formula  symmetry  theory  volume per atom [Å³/atom]
orthorhombic ordered Ge0.5Si0.5O2  Pmn21  rigid-ion Morse (force field)  8.9